First-principles data

Formula & Symmetry & Method & Result \\
\hline
BaMg$_2$Bi$_2$ & Fddd & r2SCAN+rVV10 & main component V$_{zz}$ of the EFG tensor at Ba -5.31 ×10²¹ V/m²; EFG asymmetry parameter η at the Ba site 0.89; abs(C$_Q$) for Ba 30.3 MHz; highest Ba NQR frequency 17.0 MHz; main component V$_{zz}$ of the EFG tensor at Mg -0.31 ×10²¹ V/m²; EFG asymmetry parameter η at the Mg site 0.10 \\
In$_6$Ga$_5$Sn & C2/m & r2SCAN meta-GGA & main component V$_{zz}$ of the EFG tensor at Sn -11.3 ×10²¹ V/m²; EFG asymmetry parameter η at the Sn site 0.51 \\
CsFe(SeO$_4$)$_2$ & P$\bar{3}$m1 & r2SCAN+U & main component V$_{zz}$ of the EFG tensor at Cs 2.66 ×10²¹ V/m²; EFG asymmetry parameter η at the Cs site 0.01; abs(C$_Q$) for Cs 0.221 MHz; highest Cs NQR frequency 0.047 MHz; main component V$_{zz}$ of the EFG tensor at Fe 0.89 ×10²¹ V/m²; EFG asymmetry parameter η at the Fe site 0.00 \\
YSc$_2$AuC & P4/mmm & r2SCAN meta-GGA & main component V$_{zz}$ of the EFG tensor at C 0.83 ×10²¹ V/m²; EFG asymmetry parameter η at the C site 0.00 \\